Simulation summary

According to r2SCAN, diffusion of the Ni vacancy in bulk NiSi2 (remark: this method missed its lab check) has a diffusion barrier of 2.23 eV.
At the optB88-vdW//rev-vdW-DF2 level, the bond scission of adsorbed N(CH3)3 that gives CH3N(CH2)CH3* and H* on iridium (111) (remark: not checked against measurements) shows a reaction energy relative to isolated adsorbed species, without coadsorbate interactions of -0.23 eV.
According to r2SCAN ΔSCF on r2SCAN+rVV10 geometries, a C atom (in C5H6OZr; bonded to H, 2 C and Zr; one of 5 alike) of the adsorbed product of the step (O)2Zr(C5H5)(NMe2)* + H2O → (O)2Zr(C5H5)(OH)* + HNMe2 (earlier: ZrCp(NMe2)3 binds at O-H and loses NMe2 as HNMe2, then the grafted group loses NMe2 as HNMe2 to another O-H) on surface-hydroxylated m-ZrO2(-111) (4.5 OH_br/nm²) (θ = 0.75 nm⁻²) (remark: its lab check passed, but had no case like this; the product may have lower forms) has a C 1s BE (vs. E_vac of the adsorbate-free surface, one-point calibration to experiment) of 289.25 eV.
According to transition-state theory on HSE06-D3(BJ)//r2SCAN+rVV10, the reaction [C4H9O3P]H* + MoO2Cl2 → [C4H9O3P]MoO2Cl* + HCl at a full inhibitor layer of butylphosphonic acid (bound by BuPO3H2 + OH* → PC4H10O3* + H2O; 3.4 per nm²), less one molecule per cell, on amorphous MoO3, OH coverage 4.1 nm⁻² (native MoOx model) (1.46 nm² slab cell, gas phase at 10 Pa) (remark: not checked against measurements; a structure isn't fully relaxed; from a constrained structure, not a true saddle; one patch of a glass that a learned potential made; the reference layer relaxed to a lower form; with estimated vibrations) has a common logarithm of the net per-site reaction rate in s⁻¹ at 250 °C, competition from other reactions ignored of -0.2, a common logarithm of the net per-site reaction rate in s⁻¹ at 400 °C, competition from other reactions ignored of -0.4 and a common logarithm of the net per-site reaction rate in s⁻¹ at 550 °C, competition from other reactions ignored of -0.5.
At the r2SCAN level, Pt migration along the Σ5 (210)[001] symmetric tilt grain boundary in fcc Cu (remark: this method missed its lab check) shows a [001] diffusion activation energy, migration plus any defect formation of 1.27 eV, a [1-20] diffusion activation energy, migration plus any defect formation of 1.32 eV, a change in diffusion activation energy from bulk to boundary (direction of lowest activation energy) of -1.04 eV and an Ea,gb(min) − Ea,bulk + ΔE_seg of -1.39 eV.
At the r2SCAN on r2SCAN+rVV10 geometries level, a surface Al atom (bonded to 6 Ru and 4 Al, and to Cl and Mo of the adsorbate; 0.2 Å below the adsorbate-free surface's top heavy atom) beside intact adsorbed MoO2Cl2 on bare RuAl(110) surface (θ = 1.00 nm⁻²) (remark: partly dissociated, with a bond stretched by over 18%; at best metastable, as a reacted form is lower) shows a ground-state partial charge on Al from Bader analysis of 1.97 e and an atoms-in-molecules (AIM) charge on Al with the core vacancy present and its charge counted of 0.59 e.
At the r2SCAN-D4//PBE0-D3(BJ) level, the gas-phase reaction Ti(OtBu)4 + H2 → TiH(OtBu)3 + tBuOH (remark: not checked against measurements) shows a heat of reaction at 298 K (ΔH, negative if exothermic) of 155.0 kJ/mol.
At the HSE06 level, an interstitial Ag atom in low quartz (silica) (overall spin moment 0 μB when the defect charge is +1, 1 μB when it is 0) (remark: one charge is never the lowest (negative U)) shows a (0/+) charge transition level above the VBM of 6.18 eV and a (0/+) charge transition level below the CBM of 1.64 eV.
At the rev-vdW-DF2 level, the elementary step SiCl2N(C(CH3)(NCH3))(CH3)* → SiCl2* + Me-amd* over Ni-terminated δ-Ni2Si(100) in the b < a < c setting (Me-amd: N,N'-dimethylacetamidinate) shows a d(N–Si) at the transition state for the bond being cleaved of 2.33 Å, a magnitude of the TS imaginary frequency with the slab atoms held fixed of 101 1/cm, a transition-state net Bader charge of the adsorbate of -0.13 e and a ZPVE correction to the forward barrier height of -0.01 eV.
At the binary-encounter-Bethe (BEB) theory on Hartree-Fock orbitals with an ωB97M-V threshold level, gaseous CH2SH (name: sulfanylmethyl radical) (remark: not checked against measurements) shows an electron kinetic energy at the ionisation cross-section peak (E_peak) of 66 eV.
According to ωB97M-V//ωB97X-D3(BJ), the gas-phase ion-pair formation e⁻ + WO2(OH)(OtBu) → WO(OH)(OtBu)⁺ + O⁻ + e⁻ (remark: not checked against measurements) has an Eth (thermochemical, 0 K) of 12.69 eV.
At the RPBE//rev-vdW-DF2 level, NO* on Mo(321) (remark: the same calculation in rev-vdW-DF2 missed its lab check; some starts fell apart, so it may be short-lived) shows an adsorption energy E_ads (negative = bound) of -2.92 eV and a formation energy E_f with respect to gaseous NH3, H2O and H2 of 1.17 eV.
According to HSE06 on r2SCAN geometries, Li_Cd at the (0001) I2 stacking fault in CdS (cadmium sulfide) (space group P6_3mc, no. 186) (defect charge of -1) (remark: not checked against measurements) has a dopant segregation energy at the site closest to the fault plane, taken from the side of the polar fault with the lower dopant energy, negative values meaning segregation is favored of 0.036 eV and a dopant segregation energy at the most favorable site near the fault, taken from the side of the polar fault with the lower dopant energy, negative values meaning segregation is favored of 0.008 eV.
According to HSE06 on r2SCAN geometries, an In atom (bonded to 7 O; to 6 O without the defect; 3.19 Å from the defect) at an O vacancy holding one H (charge -1; as H on metal; the missing O was bonded to 3 In; nearest metals In at 1.9 Å, In at 2.0 Å, In at 2.4 Å, In at 2.7 Å and Zn at 4.0 Å) in amorphous In-Zn-O with In:Zn = 5:1 (remark: such values missed their lab check, which had only other elements; a learned potential made the glass; the structure isn't a minimum in HSE06; it may ionize in a larger cell; metals trap two of the electrons, and in HSE06 such forms are almost never as stable as charge +1) has a ¹¹⁵In C_Q of 222 MHz.
At the B2GP-PLYP-D3(BJ)//ωB97X-D3(BJ) level, the gas-phase ion-pair formation e⁻ + SbCl2(NMe2) → SbCl2⁻ + NMe2⁺ + e⁻ (remark: not checked against measurements; a ground state's spin is unsure; the ion is taken intact, though it has a lower isomer) shows an Eth (thermochemical, 0 K) of 9.43 eV.
At the r2SCAN-D4/SMD//B3LYP-D4 level, the aqueous cleavage of the Zn-O bond of Zn(OH)(H2O)2-OIn(OH)2(H2O) (a cluster model of an oxide of In, Ga, Zn or Sn, such as IGZO or ITO) by HF2⁻ (3 further explicit waters, etchant at 1 mol/L, a path on which the metal first binds the new group) (remark: this method missed its lab check; includes the metal's uptake of water; the metal may hold too few waters; forms with a further bridge, which can be much lower, were left out) shows a ΔGPC relative to isolated reactants (T = 25 °C) of -17.4 kJ/mol.
At the ωB97M-V//ωB97X-D3(BJ) level, gaseous Zr(OMe)3(OH2) (name: aquatrimethoxozirconium) (remark: not checked against measurements) shows an AEA of 0.22 eV.
At the RPBE ΔSCF on r2SCAN+rVV10 geometries level, a C atom (in C10H9Ru; bonded to H, 2 C and Ru, and to Ru of the surface) of the adsorbed product of the step RuCp2 → C10H9Ru* + H* (RuCp2 dissociates at a C-H bond of a ring) on 0.25 ML O(hcp)/Ru(0001)-(2×2) (θ = 0.99 nm⁻²) (remark: its lab check passed, but had no case like this; the product may have lower forms) shows an EB(C 1s) (EF = 0, calibrated to one experimental line) of 284.38 eV.
According to HSE06, a defect pair of a substitutional S atom and an interstitial Cl atom in Si (silicon) (overall spin moment 0 μB when the defect charge is +1, 1 μB when it is 0) (remark: it has rearranged away from the named sites; one vibration describes it poorly; from an extrapolated curve; such values missed their lab check) has a S (q = 0, from the q = +1 geometry) of 21.
According to optB88-vdW//rev-vdW-DF2, Cl(ads) on Rh(111) predosed with N to 6.0 atoms per nm² (surface cell area 1.01 nm²) (remark: the same calculation in rev-vdW-DF2 missed its lab check on clean surfaces; the layer has a lower arrangement that the search missed) has an adsorption energy E_ads (negative = bound) of -3.04 eV and a ΔΔE_ads vs. clean surface (positive = weaker binding) of 0.48 eV.
At the r2SCAN ΔSCF on r2SCAN+rVV10 geometries level, a Hf atom (bonded to 4 Cl, and to 2 O of the surface) of intact adsorbed HfCl4 on amorphous InGaZnO4 bearing 6.9 OH groups per square nanometer (θ = 0.86 nm⁻²) (remark: not checked against measurements; one small patch, and a learned potential made the glass; the surface is metastable, as it has a lower form; a bond of the surface opens; less sure for a transition metal in a compound) shows a XPS chemical shift of Hf 4f7/2 vs. Hf bonded to 4 Cl in HfCl4(g) of -2.99 eV, an initial-state component of the Hf 4f7/2 binding energy shift with respect to Hf coordinated by 4 Cl atoms in gaseous HfCl4 of -1.80 eV and a final-state effect on the Hf 4f7/2 core-electron binding energy shift from Hf bonded to 4 Cl in gaseous HfCl4 of -1.19 eV.
At the r2SCAN-D4/SMD//B3LYP-D4 level, HF2⁻-induced splitting of the Ge–N bond in the oxidized germanium nitride surface model Ge(OH)3-NHGe(OH)3 under aqueous conditions (associative pathway, 3 additional explicit waters, etchant concentration 1 mol/L) (remark: this method missed its lab check) shows a Gibbs free energy of activation ΔG‡ at 25 °C for the greatest climb from the reactants or any previously reached minimum of 27.8 kJ/mol and a per-bond log10 TST rate (rate in s⁻¹) for 1 M etchant at T = 25 °C of 7.9.
At the RPBE//rev-vdW-DF2 level, the reaction ScCl3* → ScCl2* + Cl* on Al/Sc-terminated Al3Sc(111) precovered with 10.3 H per nm² (1.16 nm² cell) (remark: the barrier may be far too high, as the path may not begin at the reactant's lowest pose; the layer rearranges into a higher form than its reference, and a lower one may exist) shows an intrinsic activation energy of the surface step, from the adsorbed reactant of 0.88 eV, a TS energy vs. gas-phase reactant of -0.36 eV and a transition-state energy relative to that on the clean surface, both referenced to the gas phase of 0.75 eV.
At the ωB97M-V//ωB97X-D3(BJ) level, the gas-phase reaction C6H5NH2 + cyclo[OSiH2OSiH2OSiH2OSiH2] → C6H5NHSiH2OSiH2OSiH2OSiH2OH (second reactant: a molecular model of a siloxane ring of four Si; surface modeled: silica) (remark: not checked against measurements) shows a heat of reaction ΔH at 298 K of 18.8 kJ/mol, a Gibbs free energy of the products relative to the reactants at 100 °C and 1 bar of 83.6 kJ/mol, a Gibbs free energy of the products relative to the reactants at 200 °C and 1 bar of 101.7 kJ/mol, a Gibbs free energy of the products relative to the reactants at 300 °C and 1 bar of 119.7 kJ/mol and a Gibbs free energy of the products relative to the reactants at 400 °C and 1 bar of 137.5 kJ/mol.